Simulation summary

1. SnO, isolated sheet: DFT-PBEsol average in-plane Young's modulus of the sheet 25.84 N/m
2. Ti$_3$N$_2$O$_3$ (space group Cmcm), cell parameters taken from Zr$_3$N$_2$O$_3$: optB88-vdW calculated E$_g$ (direct) 1.883 eV
3. MoAg (space group Cmme): MS2 density of states within about 0.2 eV of the Fermi energy 0.579 states/eV per atom, mean carrier speed at the Fermi energy 5.767 10⁵ m/s
4. TiWC (space group P3m1): optB88-vdW (remark: doubtful: it includes the strain energy of another functional's geometry) ΔE$_f$ -0.55 eV atom⁻¹
5. HgZnGa$_4$S$_8$ (space group C2): PET-OMAD-S (machine-learned potential) (remark: without LO-TO splitting) highest-frequency Γ mode without LO–TO splitting 353 1/cm
6. La$_4$NiOS$_6$ (space group P6$_3$mc): DFT (LDA) (remark: doubtful: it includes the strain energy of another functional's geometry) ΔE$_f$ -2.17 eV atom⁻¹
7. BaSnO$_2$ (space group P4/nmm): rev-vdW-DF2 lowest optical phonon frequency at Γ (imaginary shown as negative) -150.4 1/cm
8. BaZnAsF (space group P4/nmm), cell parameters taken from BaZnPF: DFT-PBE calculated E$_g$ (direct) 0.359 eV